Computed values

* Al4BSb2As3 (space group Imm2): DFT (r2SCAN) (remark: doubtful: it includes the strain energy of another functional's geometry) energy of mixing from Al4BSb5 and Al4BAs5 in the Imm2 structure 37.83 meV/atom
* Sb2SeTe2, P_Se center in a sheet, 1 in 7: DFT (PBE) calculated widest gap near the Fermi level 0.791 eV, calculated gap between filled and empty levels 0.000 eV